According to OFR2, SrRuIrSi2 (I-4m2) has a near-Fermi-level density of states (DOS, window half-width ≈ 0.4 eV) of 0.405 states/eV per atom. At the r²SCAN level, BiSb3SeTe5 (No. 44) shows a ΔEf of 0.00 eV atom⁻¹. At the mBEEF level, C substituting for O (site 2 of 4) in CaGa4O7 (C2/c) (7.14% C) shows a total spin moment ms of the cell of 2 μ_B and a maximum local spin moment of 0.850 μ_B. According to PBEsol, a neutral nickel-on-cobalt antisite (site 1 of 3) in Co5Ni2Ga (No. 38) (calculated in a cell of 32 atoms) has a near-Fermi-level density of states (DOS, window half-width ≈ 0.4 eV) of 1.071 states/eV per atom, a spin polarization ratio near the Fermi energy of -55.44 %, a total spin moment ms of the cell of 32.66 μ_B and a maximum local spin moment of 1.691 μ_B. At the DD-r2SCANH level, Sc2In3N5 (R3m) shows a calculated widest band gap in the vicinity of the Fermi level of 2.041 eV and a calculated highest occupied to lowest unoccupied eigenvalue gap of 2.041 eV. At the LDA+U level, KNa2NiO2 (No. 139) shows a spin polarization ratio near the Fermi energy of -99.97 % and a maximum local spin moment of 0.782 μ_B. At the PBEsol level, a neutral S-on-Te antisite (site 5 of 5) in Cd2Hg4STe5 (P3m1) (36-atom cell, from the pure elements) shows a defect formation energy of 0.06 eV. At the PBEsol level, the (001) facet of W2Cr (No. 63) (4.3 Å thick layer) shows a near-Fermi-level density of states (DOS, window half-width ≈ 0.2 eV) of 1.062 states/eV per atom.